DFT results

At the r2SCAN + spin-orbit coupling level, negative charge carriers (e⁻) in tetragonal AgCuIn2Se4 [I-42m, No. 121] (remark: The undoped crystal's own electrons and holes change the coefficient by 10 μV/K or more up to 10¹⁸ per cm³ at 300 K, up to 10¹⁹ at 600 K and up to 10¹⁹ at 900 K, and the second set's often at heavier doping and lower temperature too. Those values hang on the gap, and on giving electrons and holes the same relaxation time. r2SCAN usually makes a gap too narrow. HSE06 gives these bands a gap of 0.59 eV) shows a thermopower S with 1e+18 carriers/cm³ at 600 K of -68 μV K⁻¹ and a thermopower S with 1e+19 carriers/cm³ at 600 K of -88 μV K⁻¹. At the r2SCAN + spin-orbit coupling level, negative charge carriers (e⁻) in famatinite Cu3S4Sb [I-42m, No. 121] (remark: The undoped crystal's own electrons and holes change the coefficient by 10 μV/K or more up to 10²⁰ per cm³ at 300 K, up to 10²¹ at 600 K and up to 10²¹ at 900 K, and the second set's often at heavier doping and lower temperature too. Those values, of which some even have their sign reversed, hang on the overlap, and on giving electrons and holes the same relaxation time. r2SCAN can close a real gap. HSE06 gives these bands a gap of 0.43 eV) shows a thermopower S with 1e+18 carriers/cm³ at 600 K of 41 μV K⁻¹, a thermopower S with 1e+19 carriers/cm³ at 600 K of 40 μV K⁻¹, a thermopower S with 1e+20 carriers/cm³ at 600 K of 28 μV K⁻¹ and a thermopower S with 1e+21 carriers/cm³ at 600 K of -49 μV K⁻¹. At the HSE06 level, negative charge carriers (e⁻) in zircon-type AsDyO4 shows a thermopower S with 1e+18 carriers/cm³ at 600 K of -480 μV K⁻¹, a thermopower S with 1e+19 carriers/cm³ at 600 K of -285 μV K⁻¹ and a thermopower S with 1e+20 carriers/cm³ at 600 K of -115 μV K⁻¹. At the HSE06 + spin-orbit coupling level, negative charge carriers (e⁻) in rhombohedral O25P6Si5 [R-3, No. 148] shows a thermopower S with 1e+18 carriers/cm³ at 600 K of -505 μV K⁻¹, a thermopower S with 1e+19 carriers/cm³ at 600 K of -309 μV K⁻¹ and a thermopower S with 1e+20 carriers/cm³ at 600 K of -132 μV K⁻¹. At the r2SCAN + spin-orbit coupling level, p-type conduction in tetragonal Bi2ClO4Sm [P4/mmm, No. 123] shows a thermopower S with 1e+18 carriers/cm³ at 600 K of 705 μV K⁻¹, a thermopower S with 1e+19 carriers/cm³ at 600 K of 507 μV K⁻¹, a thermopower S with 1e+20 carriers/cm³ at 600 K of 314 μV K⁻¹ and a thermopower S with 1e+21 carriers/cm³ at 600 K of 151 μV K⁻¹. At the HSE06 + spin-orbit coupling level, negative charge carriers (e⁻) in triclinic AsSe2Te [P1, No. 1] shows a thermopower S with 1e+18 carriers/cm³ at 600 K of -624 μV K⁻¹, a thermopower S with 1e+19 carriers/cm³ at 600 K of -427 μV K⁻¹, a thermopower S with 1e+20 carriers/cm³ at 600 K of -236 μV K⁻¹ and a thermopower S with 1e+21 carriers/cm³ at 600 K of -91 μV K⁻¹. At the r2SCAN + spin-orbit coupling level, negative charge carriers (e⁻) in rhombohedral AsHgInSe [R3m, No. 160] (remark: The undoped crystal's own electrons and holes change the coefficient by 10 μV/K or more up to 10¹⁸ per cm³ at 300 K, up to 10¹⁸ at 600 K and up to 10¹⁹ at 900 K, and the second set's often at heavier doping and lower temperature too. Those values hang on the gap, and on giving electrons and holes the same relaxation time. r2SCAN can close a real gap) shows a thermopower S with 1e+18 carriers/cm³ at 600 K of -71 μV K⁻¹ and a thermopower S with 1e+19 carriers/cm³ at 600 K of -81 μV K⁻¹. According to r2SCAN + spin-orbit coupling, holes in rock-salt ScP [Fm-3m] (remark: The undoped crystal's own electrons and holes change the coefficient by 10 μV/K or more up to 10²¹ per cm³ at 300 K, up to 10²¹ at 600 K and up to 10²¹ at 900 K, and the second set's often at heavier doping and lower temperature too. Those values, of which some even have their sign reversed, hang on the overlap, and on giving electrons and holes the same relaxation time. r2SCAN can close a real gap. HSE06 gives these bands no gap) has a thermopower S with 1e+18 carriers/cm³ at 600 K of -8 μV K⁻¹, a thermopower S with 1e+19 carriers/cm³ at 600 K of -8 μV K⁻¹, a thermopower S with 1e+20 carriers/cm³ at 600 K of -7 μV K⁻¹ and a thermopower S with 1e+21 carriers/cm³ at 600 K of 0 μV K⁻¹. At the HSE06 + spin-orbit coupling level, negative charge carriers (e⁻) in rhombohedral AlAsGaSb [R3m, No. 160] shows a thermopower S with 1e+18 carriers/cm³ at 600 K of -83 μV K⁻¹ and a thermopower S with 1e+19 carriers/cm³ at 600 K of -92 μV K⁻¹. According to r2SCAN + spin-orbit coupling, p-type conduction in cubic BP has a thermopower S with 1e+18 carriers/cm³ at 600 K of 606 μV K⁻¹, a thermopower S with 1e+19 carriers/cm³ at 600 K of 408 μV K⁻¹, a thermopower S with 1e+20 carriers/cm³ at 600 K of 217 μV K⁻¹ and a thermopower S with 1e+21 carriers/cm³ at 600 K of 71 μV K⁻¹. According to r2SCAN + spin-orbit coupling, p-type conduction in monoclinic AgGa5Te8 [C2, No. 5] (remark: The undoped crystal's own electrons and holes change the coefficient by 10 μV/K or more up to 10¹⁸ per cm³ at 300 K, up to 10¹⁹ at 600 K and up to 10²⁰ at 900 K, and the second set's often at heavier doping and lower temperature too. Those values, of which some even have their sign reversed, hang on the gap, and on giving electrons and holes the same relaxation time. r2SCAN usually makes a gap too narrow. HSE06 gives these bands a gap of 0.56 eV) has a thermopower S with 1e+18 carriers/cm³ at 600 K of -76 μV K⁻¹, a thermopower S with 1e+19 carriers/cm³ at 600 K of 271 μV K⁻¹, a thermopower S with 1e+20 carriers/cm³ at 600 K of 198 μV K⁻¹ and a thermopower S with 1e+21 carriers/cm³ at 600 K of 60 μV K⁻¹. At the r2SCAN + spin-orbit coupling level, negative charge carriers (e⁻) in triclinic F7PSn [P1, No. 1] shows a thermopower S with 1e+18 carriers/cm³ at 600 K of -665 μV K⁻¹, a thermopower S with 1e+19 carriers/cm³ at 600 K of -467 μV K⁻¹, a thermopower S with 1e+20 carriers/cm³ at 600 K of -274 μV K⁻¹ and a thermopower S with 1e+21 carriers/cm³ at 600 K of -109 μV K⁻¹.